Simulation summary

GGA-PBE run on tetragonal CsRh2S2(001) slab (space group I4/mmm, #139) finished: surface energy = 0.24 J/m²
r²SCAN run on tetragonal MoSb2Ti2 (space group I4/mmm, #139) finished: atomic volume = 21.3 A^3/atom